Simulation summary

layered perovskite K2MgF4 by optB86b-vdW → volume 14.9 Å3/atom
BaNb3O7 (space group I-4m2), double counting: following, kelvin: 600 by PBEsol+DMFT at 600 K → relative DMFT spectral weight of the magnetic ions at the poorer gap edge (taken as 0 for no gap or a gap set by a wide band) 0.0 %
RbKNa2O2 (space group Pmma) by DFT (r2SCAN) → heat of formation -1.23 eV atom⁻¹
TlCu3Te3 (space group Immm) by PBEsol, Reuss's bound at 300 K → bulk modulus in the Reuss approximation at room temperature calculated with the PBEsol functional 26.8 GPa
Cu3Ga4AsSe6 (space group R3) by hybrid DFT (HSE06) → calculated band gap Eg 1.36 eV
Ni4Ge3P9 (space group P1), without spin polarization by DFT (r2SCAN) → heat of formation -0.30 eV atom⁻¹
KNaMg2As2 (space group P4mm) by DD-r2SCANH with spin-orbit coupling → difference between the lowest direct and fundamental band gaps (E_dir − Eg) in DD-r2SCANH 0.00 eV
BaZnGe3 (space group I-4m2) by DFT-PBEsol → ρ 6.20 g/cm³, electronic DOS g(EF) 0.29 per eV per atom
WNSCl (space group C2) by r2SCAN+rVV10 → ρ 5.79 g/cm³, energy relative to competing phases 380 meV/atom, cohesive energy 4.83 eV atom⁻¹
TcRu2RhB6 (space group P-6m2) by DFT (r2SCAN) → volume 9.4 Å3/atom
Li2WO4·H2O (space group P1) by DFT (r2SCAN) → bulk modulus B0 27 GPa
Rb4AgGaS4 (space group I222), temperature: 200 by Boltzmann equation in PET-MAD, on a structure that the potential relaxed and DFT didn't → wave-like tunneling fraction of κL at 200 K from the Boltzmann transport equation with a machine learning potential 15 %, proportion of heat-carrying phonon scattering due to 4-phonon interactions at 200 K (Peierls-Boltzmann equation, machine-learning force field) 9 %, κ-weighted median phonon MFP (MLIP, BTE, 200 K) 19.2 nm